Simulation summary

* hydroxylated (001) surface of monoclinic HfO2 with 7.6 bridging OH groups per nm², surface Hf atom (bonded to 6 O, and to O of the adsorbate; 1.0 Å below the adsorbate-free surface's top heavy atom) beside the adsorbed product of the step O-Hf(C5H5)(NMe2)2* + H2O → O-Hf(C5H5)(NMe2)(OH)* + HNMe2 (earlier: HfCp(NMe2)3 binds at O-H and loses NMe2 as HNMe2), adsorbed at an areal density of 0.95/nm²: r2SCAN on r2SCAN+rVV10 geometries (remark: the product may have lower forms) Bader charge of Hf (ground state) 2.65 e, Bader charge of Hf (with the core hole, counting its charge) 2.80 e